Computed values

Compound	Symmetry	System	Functional	Result
(110) Cr1 Ga2 Pt4 surface	Ibam	-	learned potential, on a structure that it relaxed and DFT didn't	adsorption energy of H by a learned potential, on a structure that it relaxed and DFT didn't -0.44 eV; adsorption energy of OH by a learned potential, on a structure that it relaxed and DFT didn't -0.12 eV; adsorption energy of H less that of OH by a learned potential, on a structure that it relaxed and DFT didn't -0.32 eV
(110) full-Heusler Co2TiSi surface	-	slab: large	learned potential, on a structure that it relaxed and DFT didn't	adsorption energy of H by a learned potential, on a structure that it relaxed and DFT didn't -0.89 eV; adsorption energy of N by a learned potential, on a structure that it relaxed and DFT didn't -1.63 eV; adsorption energy of H less that of N by a learned potential, on a structure that it relaxed and DFT didn't 0.75 eV